First-principles data

Formula & Case & Theory & Remark & Hill bulk modulus, B$_{H}$ [GPa] & Shear modulus (Voigt–Reuss–Hill average) [GPa] \\
\hline
charge-compensated La/Ge co-doped polar orthorhombic Hf$_{0.5}$Zr$_{0.5}$O$_{2}$ (Pca2_1) with La on 6.25% and Ge on 3.12% of cation sites and vacancies on 1.56% of O sites & stress-free, one quasi-random Zr15Hf14La2GeO63 cell & LDA & not checked against measurements & 215 & 95 \\
charge-compensated Y/Ga co-doped polar orthorhombic Hf$_{0.5}$Zr$_{0.5}$O$_{2}$ (Pca2_1) with Y on 3.12% and Ga on 3.12% of cation sites and vacancies on 1.56% of O sites & stress-free, one quasi-random Hf15Zr15YGaO63 cell & r2SCAN & not checked against measurements & 205 & 100 \\
polar orthorhombic (Pca21) ZrO$_{2}$ with Lu on 3.12% of the cation sites and Nb on 3.12% of the cation sites & stress-free, one quasi-random Zr30LuNbO64 cell & r2SCAN & not checked against measurements & 200 & 105 \\
monoclinic (P21/c) Hf0.5Zr0.5O2 with C on 3.12% of the cation sites & stress-free, one quasi-random Zr16Hf15CO64 cell & r²SCAN+rVV10 & not checked against measurements & 196 & 93 \\
polar Pca2₁ HfO$_{2}$ with anion-site N at 6.25% and charge-compensating O vacancies at 3.12% of the O sites & stress-free, Hf32O58N4 cell & r²SCAN+rVV10 & not checked against measurements & 230 & 109 \\
P21/c monoclinic phase of HfO$_{2}$ with Ce dopants occupying 6.25% of cation sites & stress-free, one quasi-random Hf30Ce2O64 cell & r²SCAN+rVV10 & not checked against measurements & 181 & 97 \\
polar orthorhombic (Pca21) ZrO2 with In on 12.5% of the cation sites and Nb on 12.5% of the cation sites & stress-free, one quasi-random Zr24In4Nb4O64 cell & HSE06 & not checked against measurements & 152 & 92 \\
polar orthorhombic (Pca21) HfO$_{2}$ with Y on 3.12% of the cation sites and Nb on 3.12% of the cation sites & stress-free, one quasi-random Hf30YNbO64 cell & r²SCAN+rVV10 & not checked against measurements & 224 & 119 \\
polar orthorhombic (Pca21) Hf0.5Zr0.5O2 with Y on 6.25% of the cation sites, Ce on 3.12% of the cation sites and compensating vacancies on 1.56% of the O sites & stress-free, one quasi-random Zr15Hf14Y2CeO63 cell & r2SCAN & not checked against measurements & 205 & 100 \\
charge-compensated Al/Sc co-doped polar orthorhombic ZrO$_{2}$ (Pca2_1) with Al on 3.12% and Sc on 3.12% of cation sites and vacancies on 1.56% of O sites & stress-free, one quasi-random Zr30AlScO63 cell & LDA & not checked against measurements & 219 & 97 \\
V-doped monoclinic ZrO$_{2}$ (P21/c) with 12.5% of cation sites doped and charge-compensating cation vacancies on 3.12% of cation sites & stress-free, one quasi-random Zr27V4O64 cell & r²SCAN+rVV10 & not checked against measurements & 186 & 76 \\
polar o-Hf$_{0.25}$Zr$_{0.75}$O$_{2}$ with 12.5% of the cations replaced by Y and 3.12% of the O sites left vacant as compensation & stress-free, one quasi-random Zr21Hf7Y4O62 cell & r2SCAN & not checked against measurements; a more distorted form of the stress-free polar phase is lower & 202 & 87 \\
Gd/F co-substituted polar orthorhombic Hf$_{0.5}$Zr$_{0.5}$O$_{2}$, Gd at 6.25% of the cation sublattice and F at 3.12% of the anion sublattice & stress-free, one quasi-random Hf15Zr15Gd2O62F2 cell & HSE06 & not checked against measurements & 206 & 107 \\
polar orthorhombic (Pca21) ZrO$_{2}$ with In on 3.12% of the cation sites and Nb on 3.12% of the cation sites & stress-free, one quasi-random Zr30InNbO64 cell & PBEsol & not checked against measurements & 202 & 101 \\
charge-compensated Al/Ge co-doped polar orthorhombic ZrO$_{2}$ (Pca2_1) with Al on 6.25% and Ge on 3.12% of cation sites and vacancies on 1.56% of O sites & stress-free, one quasi-random Zr29Al2GeO63 cell & r²SCAN+rVV10 & not checked against measurements; the polar phase is strongly distorted & 196 & 79 \\
(In, Ta) co-doped monoclinic HfO$_{2}$ (P21/c) with 12.5% In and 12.5% Ta on the cation sites & stress-free, one quasi-random Hf24In4Ta4O64 cell & r²SCAN+rVV10 & not checked against measurements & 176 & 95 \\
polar o-HfO$_{2}$ with 12.5% of the cations replaced by Ti & stress-free, one quasi-random Hf28Ti4O64 cell & r²SCAN+rVV10 & not checked against measurements & 196 & 113 \\
P42/nmc-phase ZrO$_{2}$ with 3.12% Ge cation substitution and uncompensated vacancies on 1.56% of the O sites & stress-free, one quasi-random Zr31GeO63 cell & r²SCAN+rVV10 & not checked against measurements & 184 & 62 \\
polar orthorhombic (Pca21) HfO2 with Sm on 18.8% of the cation sites and compensating vacancies on 4.69% of the O sites & stress-free, one quasi-random Hf26Sm6O61 cell & PBEsol & not checked against measurements; the polar phase is strongly distorted & 202 & 85 \\
tetragonal (P42/nmc) HfO2 with Al on 12.5% of the cation sites and compensating vacancies on 3.12% of the O sites, with the dopants clustered on neighbouring sites & stress-free, Hf28Al4O62 cell & r²SCAN+rVV10 & not checked against measurements; the tetragonal cell is distorted, and is tetragonal only on average & 164 & 65 \\
(Gd, Ta) co-doped monoclinic HfO$_{2}$ (P21/c) with 3.12% Gd and 3.12% Ta on the cation sites & stress-free, one quasi-random Hf30GdTaO64 cell & r²SCAN+rVV10 & not checked against measurements & 184 & 103 \\
polar o-ZrO$_{2}$ with 12.5% of the cations replaced by Gd and 3.12% of the O sites left vacant as compensation & stress-free, one quasi-random Zr28Gd4O62 cell & r²SCAN+rVV10 & not checked against measurements; a more distorted form of the stress-free polar phase is lower & 206 & 88 \\
polar o-ZrO$_{2}$ with 18.8% of the cations replaced by Tm and 4.69% of the O sites left vacant as compensation & stress-free, one quasi-random Zr26Tm6O61 cell & PBEsol & not checked against measurements; the polar phase is strongly distorted & 189 & 80 \\
polar orthorhombic (Pca21) Hf$_{0.5}$Zr$_{0.5}$O$_{2}$ with La on 12.5% of the cation sites and W on 6.25% of the cation sites & stress-free, one quasi-random Hf13Zr13La4W2O64 cell & LDA & not checked against measurements & 194 & 83 \\
P21/c HfO$_{2}$ with 9.38% of the cations replaced by Cd, charge-balanced by O vacancies at 4.69% site concentration & stress-free, one quasi-random Hf29Cd3O61 cell & r²SCAN+rVV10 & not checked against measurements & 197 & 89 \\
(La, Ta) co-doped monoclinic HfO$_{2}$ (P21/c) with 12.5% La and 12.5% Ta on the cation sites & stress-free, one quasi-random Hf24La4Ta4O64 cell & r²SCAN+rVV10 & not checked against measurements & 142 & 87 \\
(Gd, Nb) co-doped monoclinic ZrO$_{2}$ (P21/c) with 3.12% Gd and 3.12% Nb on the cation sites & stress-free, one quasi-random Zr30GdNbO64 cell & r²SCAN+rVV10 & not checked against measurements & 163 & 92 \\
polar orthorhombic (Pca21) HfO2 with Cr on 12.5% of the cation sites and compensating vacancies on 3.12% of the O sites & stress-free, one quasi-random Hf28Cr4O62 cell & PBEsol & not checked against measurements & 209 & 94 \\
layer-ordered yttrium-substituted HfO$_{2}$ in the polar oIII phase (Pca2_1, 12.5 cat.% dopant filling consecutive cation planes in turn normal to a, compensated by V_O on 3.12% of the O sublattice) & stress-free, Hf28Y4O62 cell & r²SCAN+rVV10 & not checked against measurements & 218 & 98 \\
tetragonal P42/nmc ZrO$_{2}$ with Fe substituting 18.8% of the cation sites and charge-compensating vacancies on 4.69% of the O sites & stress-free, one quasi-random Zr26Fe6O61 cell & r²SCAN+rVV10 & not checked against measurements; the tetragonal cell is distorted, and is tetragonal only on average & 190 & 69 \\
monoclinic (P21/c) ZrO2 with Gd on 6.25% of the cation sites and compensating vacancies on 1.56% of the O sites & stress-free, one quasi-random Zr30Gd2O63 cell & r²SCAN+rVV10 & not checked against measurements & 179 & 85 \\
polar orthorhombic (Pca21) ZrO2 with Ge on 6.25% of the cation sites and uncompensated vacancies on 1.56% of the O sites & stress-free, one quasi-random Zr30Ge2O63 cell & r2SCAN & not checked against measurements & 185 & 92 \\